DFT results

r2SCAN+rVV10 gives hafnium ditelluride (P6$_3$mc) (remark: without LO-TO splitting) a highest zone-center phonon of 188 cm-1. TASK gives TiCr$_5$ (C2/m) (-1.6% isotropic strain within the (010) plane) a calculated band gap of 0.00 eV.